Simulation summary

Within DFT (PBE), a neutral Al-site vacancy (V_{Al}) (site 4 of 4) in Al₄N₃P [Pm, no. 6] (under +1.5% of biaxial strain in the (001) plane (on the ordered crystal's own axes), 32-atom cell) is found to have an avg. 1NN radial relaxation around the defect (+ outward, − inward) of 0.438 angstrom and a maximum displacement of a host atom from its unrelaxed position of 0.502 angstrom.
A neutral Ge-site vacancy (V_{Ge}) in Si₄C₃Ge [P-43m, no. 215] (64-atom cell) was studied in DFT (PBE), where its avg. 1NN radial relaxation around the defect (+ outward, − inward) equals -0.084 angstrom and its maximum displacement of a host atom from its unrelaxed position equals 0.084 angstrom.
A neutral O-site vacancy (V_{O}) (next to 2 W) in WO₃ [P4/nmm, no. 129] (32-atom cell) was studied in DFT (PBEsol), where its avg. 1NN radial relaxation around the defect (+ outward, − inward) equals 0.161 angstrom and its maximum displacement of a host atom from its unrelaxed position equals 0.173 angstrom.
Within r2SCAN meta-GGA, a neutral Cd-on-Mg antisite in MgCdZn2O4 [Pm] (32-atom cell) is found to have an avg. 1NN radial relaxation around the defect (+ outward, − inward) of 0.203 angstrom and a maximum displacement of a host atom from its unrelaxed position of 0.226 angstrom.
A neutral Se-on-S antisite in Cd2SSe [R-3m] (28-atom cell) was studied in DFT (PBEsol), where its avg. 1NN radial relaxation around the defect (+ outward, − inward) equals 0.063 angstrom and its maximum displacement of a host atom from its unrelaxed position equals 0.067 angstrom.
Within DFT-LDA, a neutral K vacancy in KCoO2 [Cmme] (32-atom cell) is found to have an avg. 1NN radial relaxation around the defect (+ outward, − inward) of 0.071 angstrom and a maximum displacement of a host atom from its unrelaxed position of 0.121 angstrom.
A neutral Ge-site vacancy (V_{Ge}) in ordered Ge₀.₅Si₂.₅C [Amm2, no. 38] (32-atom cell) was studied in DFT (PBEsol), where its avg. 1NN radial relaxation around the defect (+ outward, − inward) equals -0.278 angstrom and its maximum displacement of a host atom from its unrelaxed position equals 0.426 angstrom.
A neutral Bi-on-In antisite defect (Bi_{In}) in InGa₂SbBi₂ [P3m1, no. 156] (24-atom cell) was studied in r2SCAN meta-GGA, where its avg. 1NN radial relaxation around the defect (+ outward, − inward) equals 0.167 angstrom and its maximum displacement of a host atom from its unrelaxed position equals 0.232 angstrom.
Within DFT-LDA, a neutral N vacancy (site 3 of 4) in GeSi2N4 [R3m] (28-atom cell) is found to have an avg. 1NN radial relaxation around the defect (+ outward, − inward) of 0.040 angstrom and a maximum displacement of a host atom from its unrelaxed position of 0.055 angstrom.
Within DFT (PBEsol), a neutral Ge-site vacancy (V_{Ge}) in α-quartz GeO₂ (27-atom cell) is found to have an avg. 1NN radial relaxation around the defect (+ outward, − inward) of -0.209 angstrom and a maximum displacement of a host atom from its unrelaxed position of 0.627 angstrom.
A neutral Nb-site vacancy (V_{Nb}) in MoNbS₄ [P-3m1, no. 164] (36-atom cell) was studied in PBE+D3(BJ), where its avg. 1NN radial relaxation around the defect (+ outward, − inward) equals -0.049 angstrom and its maximum displacement of a host atom from its unrelaxed position equals 0.064 angstrom.
A neutral Mn-site vacancy (V_{Mn}) in Al₂MnO₄ spinel (28-atom cell) was studied in r2SCAN meta-GGA, where its avg. 1NN radial relaxation around the defect (+ outward, − inward) equals 0.071 angstrom and its maximum displacement of a host atom from its unrelaxed position equals 0.161 angstrom.
A neutral Br-site vacancy (V_{Br}) (next to 1 Ge) in Cs₂Ge₂Br₃I₃ [Cm, no. 8] (30-atom cell) was studied in DFT (PBEsol), where its avg. 1NN radial relaxation around the defect (+ outward, − inward) equals 0.392 angstrom and its maximum displacement of a host atom from its unrelaxed position equals 0.397 angstrom.
Within r2SCAN meta-GGA, a neutral Ge-site vacancy (V_{Ge}) in SnGeSSe [R3m, no. 160] (28-atom cell) is found to have an avg. 1NN radial relaxation around the defect (+ outward, − inward) of 0.103 angstrom and a maximum displacement of a host atom from its unrelaxed position of 0.145 angstrom.
A neutral S-site vacancy (V_{S}) in MnRb₂S₂ [Ibam, no. 72] (30-atom cell) was studied in r2SCAN meta-GGA (remark: not the ground state), where its avg. 1NN radial relaxation around the defect (+ outward, − inward) equals -0.149 angstrom and its maximum displacement of a host atom from its unrelaxed position equals 0.161 angstrom.
A neutral Ca vacancy in Ca3Ag3AsP2 [P3] (27-atom cell) was studied in DFT (PBEsol), where its avg. 1NN radial relaxation around the defect (+ outward, − inward) equals -0.039 angstrom and its maximum displacement of a host atom from its unrelaxed position equals 0.107 angstrom.